First-principles data

cubic boron nitride, interstitial chromium atom (Cr_i), zero net charge by r2SCAN => distance from Cr to N (the 5th to 6th nearest N) 2.00 Å